First-principles data

SrHfS4 (P21) by r²SCAN+rVV10 → elastic shear modulus 34 GPa, elastic modulus (E) 88 GPa
FrNdCdPo2Te (Cmcm) by r²SCAN+rVV10 (remark: 4f moments left out) → net magnetic moment μ 0.0 Bohr magnetons per atom